DFT results

With PET-OMat-S (machine-learned potential), we obtain for CsCl-type RuSi a K_0 of 249 GPa.
With SevenNet-0 (machine-learned potential), we obtain for Ba3O2Se (P-3m1) an elastic stiffness constant C44 of 30.00 GPa, a VRH Poisson's ratio of 0.316, a polycrystalline longitudinal sound velocity of 3.941 km s⁻¹, a shear sound speed (polycrystalline) of 2.043 km s⁻¹ and an elastic Debye temperature θ_D of 228.6 K.
With PET-OMat-S (machine-learned potential), we obtain for SbI₄ (Imma, orthorhombic) (remark: doubtful: it includes the strain energy of another functional's geometry) a ΔE_f of -0.28 eV per atom.
With DFT (PBE), we obtain for TaNbCo₄ (P-6m2, hexagonal) (ferromagnetic (11-20) planes stacked antiferromagnetically) (remark: doubtful) a maximum atom-resolved spin moment of 0.000 μ_B.